Calculated properties

formula  symmetry  functional  result
triclinic Hf7 O16 Si1  P1, #1  r2SCAN  formation energy per atom -3.6 eV/atom
orthorhombic Ir1 Zn1 Zr1  Cmcm, #63  PBEsol  density 11.58 g/cm3; decomposition energy (negative if stable) -107 meV per atom; Fermi-level density of states 0.41 per eV per atom